Calculated properties

r2SCAN run on tantalum monocarbide (Fm-3m, #225), Ar bound to the C vacancy, Ar adjacent to 6 Ta and 12 C finished: minimum Ar-Ta distance = 2.56 angstrom, minimum Ar-C distance = 3.14 angstrom, distance from Ar to the nearest ideal C lattice site (vacant) = 0.00 angstrom